CuAuHgSiSe4 [I-4] | HSE06 hybrid DFT (remark: doubtful: the cell and its end members may not have kept one structure) | mixing enthalpy with respect to I4̄2m Cu₂HgSiSe₄ and I4̄2m Au₂HgSiSe₄ -1.232 meV atom⁻¹